tin selenohypodiphosphate [P2₁/c, monoclinic]
functional: HSE06 with spin–orbit coupling
intrinsic Seebeck coefficient at 900 K with DOS scattering: -814 μV/K

BiCdSe2I [C2/m]
functional: r2SCAN with spin–orbit coupling
remark: The undoped crystal's own electrons and holes change the coefficient by 10 μV/K or more up to 10¹⁸ per cm³ at 900 K, and the second set's often at heavier doping and lower temperature too. Those values hang on the gap, and on giving electrons and holes the same relaxation time. r2SCAN usually makes a gap too narrow. HSE06 gives these bands a gap of 1.58 eV
intrinsic Seebeck coefficient at 600 K with DOS scattering: -641 μV/K
intrinsic Seebeck coefficient at 900 K with DOS scattering: -551 μV/K